First-principles data

At the DFT-r2SCAN level, the (001) surface plane of Ca5Pd2Sb (I4/mcm, no. 140) shows an adsorption energy of NH3 by r2SCAN of -1.04 eV.